[rev-vdW-DF2//r²SCAN+rVV10] a-SiO2 with an OH site density of 4.1 sites/nm², tetrakis(dimethylamido)molybdenum adsorbed on a full inhibitor layer of (dimethylamino)trimethylsilane (bound by SiMe3(NMe2) + H* → SiC3H9* + C2H7N; 2.8 per nm²), A = 1.45 nm² per cell (remark: not checked against measurements; one patch of a glass that a learned potential made; the slab has a lower form): energy of molecular adsorption, with negative values meaning bound = -0.42 eV
[rev-vdW-DF2//r²SCAN+rVV10] bare Ru(0001), tetrakis(ethylmethylamido)hafnium adsorbed on a full inhibitor layer of butanal (bound by butanal → C4H7O* + ½ H2; 3.8 per nm²), less one molecule per cell,, 1.57 nm² cell (remark: not checked against measurements): energy of molecular adsorption, with negative values meaning bound = -0.97 eV
[r²SCAN+rVV10] bare W(110), HfCl4 adsorbed on a full inhibitor layer of acetic acid (bound by AcOH → C2H3O2* + ½ H2; 7.4 per nm²), 1.48 nm² cell (remark: not checked against measurements): energy of molecular adsorption, with negative values meaning bound = -1.03 eV
[ωB97M-V//r²SCAN+rVV10] amorphous HfO2 with 6.7 OH per nm², dichlorobis(cyclopentadienyl)hafnium adsorbed on a full inhibitor layer of aniline (bound by aniline + OH* → C6H6N* + H2O; 4.2 per nm²), less one molecule per cell,, 1.19 nm² cell (remark: not checked against measurements; one patch of a glass that a learned potential made): energy of molecular adsorption, with negative values meaning bound = -1.09 eV
[optB88-vdW//r²SCAN+rVV10] amorphous Si3N4 with 4.3 NH2 and 4.3 NH per nm², MoF6 adsorbed on a full inhibitor layer of acetic acid (bound by AcOH + NH2* → C2H3O2* + NH3; 4.3 per nm²), 1.16 nm² cell (remark: not checked against measurements; one patch of a glass that a learned potential made; the slab has a lower form): energy of molecular adsorption, with negative values meaning bound = -0.70 eV
[rev-vdW-DF2//r²SCAN+rVV10] TiN(100) (clean surface), bis(ethylbenzene)molybdenum adsorbed on a full inhibitor layer of butanethiol (bound by BuSH → C4H9S* + ½ H2; 5.6 per nm²), A = 1.78 nm² per cell (remark: not checked against measurements; a structure isn't fully relaxed; its electronic state is in doubt; the reference layer relaxed to a lower form): energy of molecular adsorption, with negative values meaning bound = -0.55 eV
[HSE06-D3(BJ)//r²SCAN+rVV10] a-Al2O3 with an OH site density of 7.2 sites/nm², (dimethylamino)dimethyl(3,3,3-trifluoropropyl)silane adsorbed, A = 1.11 nm² per cell (remark: not checked against measurements; one patch of a glass that a learned potential made; the slab has a lower form): energy of molecular adsorption, with negative values meaning bound = -1.34 eV
[rev-vdW-DF2//r²SCAN+rVV10] 0.50 ML O/Mo(110) in the (2×1) phase (3-fold hollow sites), tricarbonyl(2,3-dimethylbutadiene)ruthenium adsorbed, A = 1.12 nm² per cell (remark: not checked against measurements; includes a rearrangement of the surface): energy of molecular adsorption, with negative values meaning bound = -1.99 eV